DFT results

Formula, Space group, System, Method, Remark, Binding energy (positive if they attract) (Mg_Hf(0) + Zr_Hf(0) → Mg_Hf–Zr_Hf(0)) [eV]
HfO2, Pca21, Mg on Hf's site next to Zr on Hf's site, r2SCAN, the host may rearrange around Mg_Hf(0), 0.49